Calculated properties

Within r2SCAN shifted to the HSE06 gap, tetragonal CsNa₂VO₄ in I-42m is found to have a refractive index perpendicular to the c axis at 589 nm of 1.79 and a refractive index for 589 nm light polarised parallel to the c-axis of 1.80.